Q: What does HSE06 give for a vacancy of Hf next to a vacancy of O in HfO2 (space group Pca21) (charge -1, spin 1/2, on the O site with 3 Hf at a mean 2.10 Å, about C1 symmetry, nucleus: Hf with 7 O at 2.03 to 2.25 Å, 2.08 Å from the atom with the most spin) (remark: this charge is never the stable one; the electron may be partly the host's own; the isotropic part lacks core polarization)?
A: The ¹⁷⁷Hf Fermi contact hyperfine interaction is -22.4 MHz and the ¹⁷⁷Hf anisotropic hyperfine parameter b (A∥ = a + 2b) is 0.56 MHz.